Crystal, Symmetry, Method, Result
HfTa2Mo3, "P4/mmm, no. 123", r²SCAN, spectral width of the hyperbolic regime 0.00 eV; mean imaginary dielectric constant ε₂ due to interband transitions at wavelengths of 800 to 2500 nm 36
GdRu3B2, "P6/mmm, no. 191", r²SCAN, Gd 5d partial density of states at the Fermi level per eV per Gd atom 0.18; Gd 4f partial density of states at the Fermi level per eV per Gd atom 0.034; Ru 4d partial density of states at the Fermi level per eV per Ru atom 1.04; B 2p partial density of states at the Fermi level per eV per B atom 0.13